According to DFT-r2SCAN, TiV12Al3 in Pmmm has a largest sphere-integrated spin magnetic moment of 1.12 Bohr magnetons.